Calculated properties

Compound	Space group	Case	Functional	Remark	Result
CaCd(O$_{2}$)$_{2}$	No. 14	-	HSE	-	calculated band gap 3.96 eV
ZrAu$_{3}$	No. 59	-	r²SCAN	-	calculated band gap 0.00 eV
Sr2YS3	I4/mmm	dilute O solute	r2SCAN+rVV10	-	heat of solution of O on S's site -5.19 eV; heat of solution of O on S's site at saturation 1.37 eV; change of volume by one atom of O on S's site -15.0 Å³
GeTaF$_{9}$	No. 148	-	r2SCAN+D4	-	volume 13.0 Å³/atom
MnZn$_{6}$In$_{16}$PbSn$_{8}$Sb$_{32}$	No. 111	-	r2SCAN+rVV10	the magnetic order is undecided	largest atomic moment 4.21 μB; magnetisation 0.03 T; size of the spin polarisation at Fermi level 28 %; lead of parallel spins over the best other order -1 meV per magnetic atom
BaSrMg$_{4}$N$_{4}$(01-11)	No. 164	-	r²SCAN	-	surface energy 0.78 J/m2
CuGa$_{2}$AsS$_{2}$	No. 119	-	r²SCAN	-	volume 19.9 Å³/atom
BSCl(100)	No. 62	-	r2SCAN+rVV10	-	ionization potential 6.81 eV